Simulation summary

[r²SCAN+rVV10] GeNi₅Te₂ (space group I4/mmm, No. 139): L* (CIELAB colour) = 82, a* = -1, color parameter b* = 10, colour coordinate C* (CIELAB) = 10
[r2SCAN] IrSc₂ (space group Pnma, No. 62): L* (CIELAB colour) = 73, a* = 3, color parameter b* = 0.00, colour coordinate C* (CIELAB) = 3
[r2SCAN] ScNi3P2 (space group C2/m): L* (CIELAB colour) = 75, a* = 0.00, color parameter b* = 3, colour coordinate C* (CIELAB) = 3
[r2SCAN] CaYIn4 (space group Pmmm): L* (CIELAB colour) = 83, a* = 0.00, color parameter b* = 3, colour coordinate C* (CIELAB) = 3
[r2SCAN] Ba2PdAu3Al4 (space group P-4m2): L* (CIELAB colour) = 84, a* = -1, color parameter b* = 5, colour coordinate C* (CIELAB) = 5
[r2SCAN] Ce₂MnN₃ (space group Immm, No. 71): L* (CIELAB colour) = 69, a* = -1, color parameter b* = 2, colour coordinate C* (CIELAB) = 2
[r2SCAN] ordered Nb₇W₀.₅Mo₀.₅ (space group Cmmm, No. 65): L* (CIELAB colour) = 80, a* = 1, color parameter b* = 0.00, colour coordinate C* (CIELAB) = 1
[r2SCAN] Al₉LaMg₂ (space group R3̄m, No. 166): L* (CIELAB colour) = 90, a* = 0.00, color parameter b* = 0.00, colour coordinate C* (CIELAB) = 0.00
[r2SCAN] RuZr₃ (space group Immm, No. 71): L* (CIELAB colour) = 80, a* = 0.00, color parameter b* = 3, colour coordinate C* (CIELAB) = 3
[r2SCAN] Y2Pd5Au (space group I4/mmm): L* (CIELAB colour) = 79, a* = 0.00, color parameter b* = -3, colour coordinate C* (CIELAB) = 3
[r2SCAN] B₂MoV (space group Pmc2₁, No. 26): L* (CIELAB colour) = 77, a* = 1, color parameter b* = 4, colour coordinate C* (CIELAB) = 5
[r2SCAN] RuTa₃ (space group Pm3̄n, No. 223): L* (CIELAB colour) = 84, a* = 0.00, color parameter b* = -2, colour coordinate C* (CIELAB) = 2
[r2SCAN] C₂ErNi (space group Amm2, No. 38): L* (CIELAB colour) = 70, a* = 2, color parameter b* = 10, colour coordinate C* (CIELAB) = 10
[r2SCAN] Au₅Cu₄Pt₄ (space group I4/m, No. 87): L* (CIELAB colour) = 83, a* = 1, color parameter b* = 6, colour coordinate C* (CIELAB) = 6
[r2SCAN] La8Al2Si (space group C2/m): L* (CIELAB colour) = 83, a* = 0.00, color parameter b* = 1, colour coordinate C* (CIELAB) = 1
[r2SCAN] AgHf₂NZr (space group P4/mmm, No. 123): L* (CIELAB colour) = 76, a* = 3, color parameter b* = 0.00, colour coordinate C* (CIELAB) = 3